Calculated properties

We ran r²SCANh on Ba2TiSnO6 (space group P4/mmm) and found that its calculated bandgap is 3.1 eV.

When MgHgTe10 (space group C2/m) (at 1 GPa) is calculated with optB88-vdW, the calculated bandgap is 0.0 eV.